Computed values

[CCSD(T)//ωB97X-D3(BJ)] dissociation of gaseous BH2(NH3) into BH2 and NH3 (remark: not checked against measurements): D_0 = 1.28 eV
[r2SCAN+rVV10] Ru(0001) slab with H adatoms in threefold fcc sites at full monolayer coverage, N atom (bonded to 2 C and Zr; one of 3 alike) of intact adsorbed Zr(NMe2)4, adsorbed at an areal density of 0.99/nm² (remark: partly dissociated, with a bond stretched by over 18%; a bond of the surface opens): d_min(N–C) = 1.44 angstrom, longest N–C bond length = 1.45 angstrom, nitrogen–zirconium bond length = 2.06 angstrom, vertical offset Δz from the highest non-H atom of the pre-adsorption surface = 4.0 angstrom